Calculated properties

A sheet of Bi2Sb2SeSTe4 was studied in PW91, where its energy of mixing from BiSbSeTe2 and BiSbSTe2 as such sheets equals -1.822 meV/atom.